crystal; case; functional; remark; log10 of the rate constant of crossing the barrier in s⁻¹ (from the adsorbed state, 300 °C); log10 of the rate constant of crossing the barrier in s⁻¹ (from the adsorbed state, 400 °C)
α-cristobalite SiO2(101) with 4.9 single silanols per nm²; "reaction O-SnI3* + H2O → O-SnI2(OH)* + HI (co-reactant's ligand exchange; following O-H* + SnI4 → O-SnI3* + HI; the grafted Sn is bonded to one O of the surface), 1.63 nm² cell"; transition-state theory on HSE06-D3(BJ)//r2SCAN+rVV10; "r2SCAN+rVV10 missed its lab check on barriers; the products lie above the transition state; the saddle may be that of another motion"; 2.5; 3.9